With DFT (PBEsol), we obtain for the (110) surface of thortveitite (scandium disilicate) (film thickness 10.1 Å) a nearest-neighbor distance averaged over all atoms of 1.712 Å, a separation of the film's two opposite outermost atomic planes of 9.259 Å and a minimum nearest-neighbour distance of 1.618 Å.

Calculations on the (100) surface of MoGeSi (I4mm) (6.6 Å film) with DFT (PBE) yield a nearest-neighbor distance averaged over all atoms of 2.579 Å, a separation of the film's two opposite outermost atomic planes of 5.091 Å and a minimum nearest-neighbour distance of 2.530 Å.